Computed values

At the r2SCAN meta-GGA level, CuDyIn in P6̄2m shows a cell volume per atom of 20.7 Å³/atom.